Calculated properties

Ta2Nb2Cr6CoNi (space group P2/m)
functional: HSEsol
density of states N(E) averaged over approximately E_F ± 0.4 eV: 0.808 states/eV per atom

cobalt palladium oxide (CoPdO3) (space group R-3, No. 148)
functional: OFR2
density of states N(E) averaged over approximately E_F ± 0.4 eV: 0.646 states/eV per atom

molybdenum zirconium nitride (MoZr5N5) (space group C2/m, No. 12), on the lattice of HfZr5N5
functional: DFT-LDA
density of states N(E) averaged over approximately E_F ± 0.4 eV: 0.525 states/eV per atom

Ga3B4N4P3 (space group R3m, No. 160), at 1.5 GPa
functional: SCAN+rVV10
density of states N(E) averaged over approximately E_F ± 0.4 eV: 0.089 states/eV per atom

lanthanum nickel antimonide (La2NiSb) (space group Pnma, No. 62), -1% uniaxial strain along [001]
functional: HSEsol
density of states N(E) averaged over approximately E_F ± 0.4 eV: 0.585 states/eV per atom
E_strained − E_unstrained: 0.431 meV per atom
uniaxial stress (+ tensile, − compressive): -0.545 GPa

Mn-Ru-Ga compound MnRu2Ga (space group R-3m, No. 166), +0.75% biaxial strain in the (10-10) plane
functional: HSE06 hybrid DFT
density of states N(E) averaged over approximately E_F ± 0.4 eV: 0.508 states/eV per atom
largest local spin magnetic moment μ_spin: 3.732 μB
E_strained − E_unstrained: 2.002 meV per atom
avg. in-plane stress (+ = tension): 3.110 GPa

Ni-Zn compound Ni7Zn3 (space group C2/m, No. 12), spins ferromagnetic
functional: r2SCAN meta-GGA
density of states N(E) averaged over approximately E_F ± 0.4 eV: 0.793 states/eV per atom
spin polarization near E_F: -46.36 %
largest local spin magnetic moment μ_spin: 0.490 μB

uranium palladium silicide (UPd2Si2) (space group I4/mmm, No. 139), +3.6% biaxial strain in the (001) plane
functional: DFT (PBEsol)
density of states N(E) averaged over approximately E_F ± 0.4 eV: 1.597 states/eV per atom
E_strained − E_unstrained: 23.62 meV per atom
avg. in-plane stress (+ = tension): 5.319 GPa

cesium nickel oxide (Cs3NiO2) (space group P4_2/mnm, No. 136)
functional: rSCAN
density of states N(E) averaged over approximately E_F ± 0.4 eV: 0.464 states/eV per atom
spin polarization near E_F: -99.93 %
largest local spin magnetic moment μ_spin: 0.792 μB

Pt7Ir (space group Fm-3m)
functional: DFT (PBEsol)
density of states N(E) averaged over approximately E_F ± 0.4 eV: 1.439 states/eV per atom

NaRhAs (space group P213), on the lattice of SrRhAs
functional: rMS-RPBEl
density of states N(E) averaged over approximately E_F ± 0.4 eV: 0.590 states/eV per atom

indium bismuth telluride (InBi2Te4) (space group R3m, No. 160), R3m order with 30% unlike pairs
functional: r2SCAN+D3(BJ)
density of states N(E) averaged over approximately E_F ± 0.4 eV: 0.322 states/eV per atom
energy per atom referenced to the R-3m-ordered phase with 40% unlike pairs: 11.12 meV per atom

Pb3In2Zn2P4 (space group P-3m1)
functional: OFR2
density of states N(E) averaged over approximately E_F ± 0.4 eV: 0.279 states/eV per atom

Zr-Ta-Ru-Ga compound Zr5TaRu8Ga2 (space group P2/m, No. 10), +2.4% biaxial strain in the (100) plane
functional: TASK
density of states N(E) averaged over approximately E_F ± 0.4 eV: 0.275 states/eV per atom

tantalum tungsten vanadium telluride (Ta2WVTe8) (space group P3m1, No. 156)
functional: rev-vdW-DF2
remark: doubtful
density of states N(E) averaged over approximately E_F ± 0.4 eV: 0.560 states/eV per atom
spin polarization near E_F: -5.24 %

Co4FePtNi12 (space group P-1), +1% uniaxial strain along [100]
functional: HSE12
density of states N(E) averaged over approximately E_F ± 0.4 eV: 0.179 states/eV per atom
spin polarization near E_F: 6.96 %
largest local spin magnetic moment μ_spin: 3.411 μB